DFT results

Task: estimate the DFT-PBEsol result for the band of the symmetric Hf-C stretch of CH bonded to two C and Hf (mixed with the skeletal bend at N bonded to two C and Hf; skeletal bend at HfH bonded to five C, N and O; 2 modes per cell) at the reacting site after the step O-Hf(C5H5)(NMe2)2* → O-HfH(C5H5)(NMe2)* + MeN=CH2 (earlier: HfCp(NMe2)3 binds at O-H and loses NMe2 as HNMe2) on α-cristobalite SiO2(101) surface with 4.9 single silanol groups per nm² (simulation cell of 1.6 nm²) (remark: not checked against measurements; the product may have lower forms; less sure, as it couples to atoms that were held).
Answer: absolute IR intensity A per cell (E-field perpendicular to the surface) 0.7 km/mol

Task: estimate the rev-vdW-DF2 result for the band of the scissor of SiH2 bonded to C and Si (one mode per cell) at the reacting site after the step SiH3CH3(g) → SiH2CH3* + H* (at an adatom and the nearest rest atom (bare Si and bare Si)) on clean Si(111)-2×2 with adatoms (simulation cell of 1.5 nm²) (remark: not checked against measurements; the product may have lower forms).
Answer: absolute IR intensity A per cell (E-field perpendicular to the surface) 1.7 km/mol